Calculated properties

At the r2SCAN meta-GGA level, an In atom (bonded to 5 O; 3.88 Å from the defect) at an O vacancy holding two H (charge 0; as two H on metals; the missing O was bonded to 2 Ga and 1 Zn; nearest metals Ga at 1.9 Å, Zn at 2.1 Å, Ga at 2.2 Å, In at 3.4 Å and Ga at 3.7 Å) in amorphous InGaZnO4 of low density (5.24 g/cm³) (remark: such values missed their lab check, which had only other elements; a learned potential made the glass) shows a ¹¹⁵In NMR quadrupolar coupling parameter C_Q of 287 MHz and an electric-field-gradient (EFG) asymmetry η of 0.66.